{"compound": "PtAl", "space_group": "P2₁3", "system": "free-standing (100) slab, 1.22 nm thick,, 10 atomic layers, both faces Al/Pt-terminated and cut 0.92 Å above the next Al/Pt layer, with 4.2 O atoms/nm² adsorbed in an ordered layer on the top face, 300 K, current along the more conductive in-plane <100> axis, by projection on atomic spheres", "method": "r²SCAN", "relative contribution of atomic layer 6 from the top (aluminum and platinum) to the ballistic conductance [%]": 8.9, "relative contribution of atomic layer 7 from the top (aluminum and platinum) to the ballistic conductance [%]": 8.2, "relative contribution of atomic layer 8 from the top (aluminum and platinum) to the ballistic conductance [%]": 7.7, "relative contribution of atomic layer 9 from the top (aluminum and platinum) to the ballistic conductance [%]": 11.3, "relative contribution of atomic layer 10 from the top (aluminum and platinum) to the ballistic conductance [%]": 10.9}
{"compound": "Re (rhenium)", "space_group": "P6₃/mmc", "system": "free-standing (101̄0) slab, 3.11 nm thick,, 26 atomic layers, both faces Re-terminated and cut 0.80 Å above the next layer, 300 K, current along [1-210], by projection on atomic spheres", "method": "r²SCAN", "layer-resolved ballistic conductance fraction (layer 25 from the top) [%]": 4.2, "layer-resolved ballistic conductance fraction (layer 26 from the top) [%]": 5.9}
{"compound": "TaC (tantalum monocarbide)", "space_group": "Fm3̄m", "system": "free-standing (111) slab, 1.93 nm thick,, 15 atomic layers, both faces Ta-terminated, 300 K, current along [10-1], by projection on atomic spheres", "method": "r²SCAN", "fraction of the ballistic conductance carried by layer 1 from the top (Ta) [%]": 13.3, "fraction of the ballistic conductance carried by layer 2 from the top (C) [%]": 1.0, "fraction of the ballistic conductance carried by layer 3 from the top (Ta) [%]": 6.0, "fraction of the ballistic conductance carried by layer 4 from the top (C) [%]": 2.0, "fraction of the ballistic conductance carried by layer 5 from the top (Ta) [%]": 11.5, "fraction of the ballistic conductance carried by layer 6 from the top (C) [%]": 2.5}
{"compound": "MoSi2", "space_group": "I4/mmm", "system": "free-standing 1.17 nm thick (001) film, 9 atomic layers, both faces Si-terminated and cut 1.29 Å above the next Mo layer, with 9.7 N atoms/nm² adsorbed in an ordered layer on the top face, 300 K, current along [010], by projection on atomic spheres", "method": "r²SCAN", "fraction of the ballistic conductance carried by layer 6 from the top (Si) [%]": 1.2, "fraction of the ballistic conductance carried by layer 7 from the top (Si) [%]": 0.7, "fraction of the ballistic conductance carried by layer 8 from the top (Mo) [%]": 26.7, "fraction of the ballistic conductance carried by layer 9 from the top (Si) [%]": 8.8}
{"compound": "CoSi", "space_group": "P213", "system": "free-standing 1.75 nm thick (100) film, 32 atomic layers, both faces Co/Si-terminated and cut 0.87 Å above the next Co/Si layer, with 5.2 N atoms/nm² adsorbed in an ordered layer on the top face, 300 K, current along the more conductive in-plane <100> axis, by projection on atomic spheres", "method": "r²SCAN", "remark": "magnetic here, unlike the bulk, perhaps spuriously; functionals differ widely on its moments", "fraction of the ballistic conductance carried by layer 6 from the top (Si) [%]": 0.3, "fraction of the ballistic conductance carried by layer 7 from the top (Si) [%]": 0.4, "fraction of the ballistic conductance carried by layer 8 from the top (Co) [%]": 7.0, "fraction of the ballistic conductance carried by layer 9 from the top (Co) [%]": 6.1, "fraction of the ballistic conductance carried by layer 10 from the top (Si) [%]": 0.2, "fraction of the ballistic conductance carried by layer 11 from the top (Si) [%]": 0.2}